According to PBEsol, the (001) surface of MnP-type NiSi (8.3 Å thin film) has a work function φ of 4.47 eV. When NiSi (Pnma) is measured, the work function is 4.84 eV.